bare cubic TaN(100), distorted, surface Ta atom (bonded to 5 N, and to O and C of the adsorbate; 0.6 Å below the adsorbate-free surface's top heavy atom; one of 2 alike) beside intact adsorbed W(CO)6, coverage 0.65 per nm² by PBEsol ΔSCF on r2SCAN+rVV10 geometries (remark: its lab check passed, but had no case like this; the thin slab distorts; the surface is metastable, as it has a lower form; a lower magnetic state wasn't used; the slab is probably too thin, so it may be 0.4 eV off; its calibration, in a metal, may not carry over) -> binding energy of the Ta 4f7/2 photoemission line (zero at the Fermi level, calibrated using one measured line) 23.93 eV
bare (110)-oriented tantalum surface, surface Ta atom (bonded to 10 Ta, and to 2 C and Mg of the adsorbate; 0.3 Å above the adsorbate-free surface's top heavy atom; one of 3 alike) beside reacted MgCp2 (split into C10H8Mg (on Ta) and 2 × H (on Ta)), coverage 0.81 per nm² by r2SCAN ΔSCF on r2SCAN+rVV10 geometries (remark: its lab check passed, but had no case like this; other products may be lower) -> binding energy of the Ta 4f7/2 photoemission line (zero at the Fermi level, calibrated using one measured line) 22.21 eV, Ta 4f7/2 binding energy shift relative to the substrate peak 0.65 eV, initial-state contribution to the substrate-referenced tantalum 4f7/2 binding-energy shift 0.69 eV, Ta 4f7/2 XPS shift due to final-state effects, measured from the substrate's own peak -0.04 eV